Calculated properties

1. Mo in Im-3m, no. 229, freestanding [110]-oriented nanowire, 1.04 nm in diameter,, 24 atoms in one repeat length: DFT (r2SCAN) (remark: magnetic here, unlike the bulk, perhaps spuriously) mean change in bond length on relaxing from the ideal cut -2.5 %, largest distance between nuclei across the wire 9.4 Å
2. NbAs in I41md, no. 109, freestanding [100]-oriented nanowire, 0.62 nm in diameter,, 6-atom Nb3As3 repeat unit: DFT (r2SCAN) mean change in bond length on relaxing from the ideal cut 0.7 %, largest distance between nuclei across the wire 3.9 Å
3. MoP in P-6m2, no. 187, freestanding [2-1-10]-oriented nanowire, 1.21 nm in diameter,, 26-atom Mo13P13 repeat unit: DFT (r2SCAN) (remark: magnetic here, unlike the bulk, perhaps spuriously) mean change in bond length on relaxing from the ideal cut -0.8 %, largest distance between nuclei across the wire 11.5 Å
4. CuAl2 in I4/mcm, no. 140, freestanding [001]-oriented nanowire, 0.65 nm in diameter,, 11-atom Al7Cu4 repeat unit: DFT (r2SCAN) (remark: partly reconstructed from the ideal cut) mean change in bond length on relaxing from the ideal cut -2.4 %, largest distance between nuclei across the wire 5.8 Å
5. Al in Fm-3m, no. 225, freestanding [110]-oriented nanowire, 0.46 nm in diameter,, 3 atoms in one repeat length: DFT (r2SCAN) mean change in bond length on relaxing from the ideal cut -1.0 %, largest distance between nuclei across the wire 2.7 Å
6. Co in Fm-3m, free-standing 0.46 nm diameter [110] nanowire, 4 atoms per repeat: DFT-PBEsol mean change in bond length on relaxing from the ideal cut -3.8 %, largest distance between nuclei across the wire 3.2 Å
7. NiAl in Pm-3m, free-standing 0.47 nm diameter [110] nanowire, 6 atoms per repeat, as Al3Ni3: DFT (r2SCAN) (remark: magnetic here, unlike the bulk, perhaps spuriously) mean change in bond length on relaxing from the ideal cut -4.6 %, largest distance between nuclei across the wire 3.8 Å
8. IrAl in Pm-3m, no. 221, freestanding [100]-oriented nanowire, 0.59 nm in diameter,, 6-atom Al3Ir3 repeat unit: DFT (r2SCAN) (remark: magnetic here, unlike the bulk, perhaps spuriously) mean change in bond length on relaxing from the ideal cut -2.9 %, largest distance between nuclei across the wire 4.4 Å
9. PtSi in Pnma, free-standing 0.64 nm diameter [100] nanowire, 12 atoms per repeat, as Pt6Si6: DFT (r2SCAN) (remark: partly reconstructed from the ideal cut) mean change in bond length on relaxing from the ideal cut -3.1 %, largest distance between nuclei across the wire 5.0 Å
10. W in Im-3m, no. 229, freestanding [111]-oriented nanowire, 0.94 nm in diameter,, 12 atoms in one repeat length: DFT (r2SCAN) mean change in bond length on relaxing from the ideal cut -2.5 %, largest distance between nuclei across the wire 7.4 Å
11. Ru in P63/mmc, free-standing 1.21 nm diameter [2-1-10] nanowire, 23 atoms per repeat: DFT (r2SCAN) (remark: magnetic here, unlike the bulk, perhaps spuriously) mean change in bond length on relaxing from the ideal cut -1.3 %, largest distance between nuclei across the wire 10.8 Å
12. WSi2 in I4/mmm, no. 139, freestanding [100]-oriented nanowire, 0.57 nm in diameter,, 6-atom W2Si4 repeat unit: DFT (r2SCAN) (remark: partly reconstructed from the ideal cut) mean change in bond length on relaxing from the ideal cut 0.3 %, largest distance between nuclei across the wire 4.8 Å
13. Al3Sc in Pm-3m, no. 221, freestanding [111]-oriented nanowire, 0.93 nm in diameter,, 28-atom Al21Sc7 repeat unit: DFT (r2SCAN) (remark: magnetic here, unlike the bulk, perhaps spuriously) mean change in bond length on relaxing from the ideal cut -1.3 %, largest distance between nuclei across the wire 8.4 Å
14. NiSi2 in Fm-3m, no. 225, freestanding [100]-oriented nanowire, 1.66 nm in diameter,, 90-atom Ni30Si60 repeat unit: DFT (r2SCAN) mean change in bond length on relaxing from the ideal cut -0.7 %, largest distance between nuclei across the wire 16.0 Å
15. Ta in Im-3m, no. 229, freestanding [100]-oriented nanowire, 1.52 nm in diameter,, 33 atoms in one repeat length: DFT (r2SCAN) mean change in bond length on relaxing from the ideal cut -1.7 %, largest distance between nuclei across the wire 14.3 Å
16. ZrN in Fm-3m, no. 225, freestanding [110]-oriented nanowire, 0.61 nm in diameter,, 8-atom Zr4N4 repeat unit: DFT (r2SCAN) (remark: magnetic here, unlike the bulk, perhaps spuriously) mean change in bond length on relaxing from the ideal cut -4.5 %, largest distance between nuclei across the wire 5.1 Å
17. Au in Fm-3m, no. 225, freestanding [100]-oriented nanowire, 0.87 nm in diameter,, 14 atoms in one repeat length: DFT (r2SCAN) (remark: partly reconstructed from the ideal cut) mean change in bond length on relaxing from the ideal cut 2.3 %, largest distance between nuclei across the wire 7.4 Å
18. Mo2N in I41/amd, free-standing 0.59 nm diameter [001] nanowire, 18 atoms per repeat, as Mo12N6: DFT (r2SCAN) mean change in bond length on relaxing from the ideal cut 1.2 %, largest distance between nuclei across the wire 4.9 Å
19. Pt in Fm-3m, free-standing 1.48 nm diameter [100] nanowire, 45 atoms per repeat: DFT-PBEsol mean change in bond length on relaxing from the ideal cut -1.1 %, largest distance between nuclei across the wire 13.7 Å
20. Ir in Fm-3m, no. 225, freestanding [110]-oriented nanowire, 0.82 nm in diameter,, 10 atoms in one repeat length: DFT (r2SCAN) (remark: magnetic here, unlike the bulk, perhaps spuriously) mean change in bond length on relaxing from the ideal cut -2.2 %, largest distance between nuclei across the wire 6.9 Å
21. NiSi in Pnma, no. 62, freestanding [100]-oriented nanowire, 0.64 nm in diameter,, 14-atom Ni7Si7 repeat unit: DFT (r2SCAN) (remark: partly reconstructed from the ideal cut; magnetic here, unlike the bulk, perhaps spuriously) mean change in bond length on relaxing from the ideal cut -0.8 %, largest distance between nuclei across the wire 5.3 Å
22. RhAl in Pm-3m, free-standing 1.83 nm diameter [110] nanowire, 84 atoms per repeat, as Al42Rh42: DFT (r2SCAN) mean change in bond length on relaxing from the ideal cut -0.7 %, largest distance between nuclei across the wire 17.6 Å
23. Cu in Fm-3m, free-standing 1.02 nm diameter [110] nanowire, 18 atoms per repeat: DFT (r2SCAN) mean change in bond length on relaxing from the ideal cut -1.1 %, largest distance between nuclei across the wire 9.5 Å
24. CoSi2 in Fm-3m, no. 225, freestanding [100]-oriented nanowire, 0.6 nm in diameter,, 12-atom Co4Si8 repeat unit: DFT (r2SCAN) (remark: partly reconstructed from the ideal cut; magnetic here, unlike the bulk, perhaps spuriously) mean change in bond length on relaxing from the ideal cut -0.4 %, largest distance between nuclei across the wire 5.0 Å